First-principles data

tetragonal Cr₂NiP (I-4, No. 82) by GGA-PBE -> net magnetic moment 0.0 μB/atom